DFT results

Ti₂Ni₄AlGa [P4/mmm, #123] by HSE06 hybrid DFT (remark: doubtful: it relaxed to a cell whose proportions differ from the given one's by over 8%; without LO-TO splitting) => ω_max(Γ) 319 cm-1
C₆H₁₈B₃Cl₆N₃Ge₃ [R3c, #161] by HSE06+D3(BJ) (remark: without LO-TO splitting) => ω_max(Γ) 3622 cm-1
TlAsP₂Se₆ [P2₁, #4] by MACE-MPA-0 (machine-learned potential) (remark: without LO-TO splitting) => ω_max(Γ) 471 cm-1
LiBaCoH₆ [F4̄3m, #216] by MACE-MPA-0 (machine-learned potential) (remark: without LO-TO splitting) => ω_max(Γ) 1842 cm-1
Hf₂Ir₂Co₂InZn [P4̄m2, #115] by PET-OMat-S (machine-learned potential) (remark: without LO-TO splitting) => ω_max(Γ) 207 cm-1
CdHgZnS₃ [P3m1, #156] by DFT (PBEsol) (remark: without LO-TO splitting) => ω_max(Γ) 321 cm-1
Nb5CrN6 [C2/m] by SevenNet-0 (machine-learned potential) (remark: not the ground state; without LO-TO splitting) => ω_max(Γ) 497 cm-1
LiZrPtGa [F4̄3m, #216] by DFT (PBEsol) (remark: without LO-TO splitting) => ω_max(Γ) 390 cm-1
Ag₂BiTlSe₄ [C2/m, #12] by PET-OMat-S (machine-learned potential) (remark: without LO-TO splitting) => ω_max(Γ) 147 cm-1
PoPBr [P3m1] by vdW-DF-cx (remark: without LO-TO splitting) => ω_max(Γ) 309 cm-1
ZrIn6 [Fm-3m] by PET-MAD-S 1.6 (machine-learned potential) (remark: without LO-TO splitting) => ω_max(Γ) 171 cm-1
PbSb2O6-type strontium metaantimonate by DFT (PBEsol) (remark: without LO-TO splitting) => ω_max(Γ) 648 cm-1